Calculated properties

## Ca4Cs4AsPSb2 (space group Ama2, No. 40)
r²SCAN results
total energy with respect to the I4mm-ordered phase: -4.264 meV per atom

## KRb3Li4Te4 (space group P-1)
r²SCAN+rVV10+SOC results
remark: doubtful: it includes the strain energy of another functional's geometry
total energy with respect to the I4mm-ordered phase: -0.372 meV per atom